CaNRhSi (space group P4/nmm, tetragonal)
functional: DFT-LDA
volume: 15.1 Å³ per atom

LaRh2TiZn (space group I-4m2, tetragonal)
functional: HSE06 hybrid DFT
lowest optical phonon at the zone centre (negative if imaginary): 85.82 cm⁻¹

Cu3Sc3Se8Si (space group P-4, tetragonal), -3.6% biaxial strain in the (001) plane
functional: r²SCANh
calculated smallest direct gap: 2.374 eV

Be2Mg2OTe3 (space group P-4m2, tetragonal)
functional: r2SCAN meta-GGA
volume: 22.3 Å³ per atom

Mo2GeSi3 (space group P4/nmm)
functional: AM05
remark: doubtful: it includes the strain energy of another functional's geometry
formation energy: -0.54 eV per atom

Zr3Au6Fe2Co (space group C2/m)
functional: PET-OMat-S (machine-learned potential)
remark: without LO-TO splitting
highest zone-center phonon: 200 cm⁻¹

S3Sc2 (space group Immm, orthorhombic), on the lattice of Sc2Se3
functional: DFT-LDA
remark: without LO-TO splitting
highest zone-center phonon: 306 cm⁻¹

Ir4SrY (space group F-43m, cubic)
functional: HSE06 hybrid DFT
volume: 18.2 Å³ per atom

Mg2N2OSSc2 (space group I4/mmm, tetragonal)
functional: HSE06 hybrid DFT
bulk modulus: 156 GPa

Al3Cu (space group C2/m, monoclinic)
functional: BEEF-vdW
density of states within about 0.2 eV of the Fermi level: 0.352 states/eV per atom
mean Fermi velocity: 11.11 10⁵ m/s

NiPtSi4 (space group P4/mmm, tetragonal)
functional: DFT (PBEsol)
volume: 14.5 Å³ per atom

PtSi2Ti2 (space group P4/mbm, tetragonal)
functional: BLYP
volume: 15.6 Å³ per atom

AuCu4Zr (space group P6/mmm, hexagonal)
functional: r²SCAN+SOC
density of states within about 0.2 eV of the Fermi level: 0.484 states/eV per atom

SrNiSnN (space group P4/nmm)
functional: SevenNet-0 (machine-learned potential)
shear modulus (Hill average): 26.12 GPa
Young's modulus (Hill average): 70.77 GPa
elastic constant C11: 99.39 GPa
elastic constant C12: 51.22 GPa
elastic constant C13: 82.55 GPa
elastic constant C33: 157.8 GPa

BeZn5O6 (space group P31m)
functional: DFT (PBEsol)
volume: 10.8 Å³ per atom

CuMgP2Sc (space group P3m1, trigonal)
functional: DFT (PBEsol)
elastic constant C33: 57.56 GPa
elastic constant C44: 42.35 GPa
Poisson's ratio (Hill average): 0.222
longitudinal speed of sound in a polycrystal: 5.707 km/s
transverse speed of sound in a polycrystal: 3.412 km/s
elastic Debye temperature: 436.1 K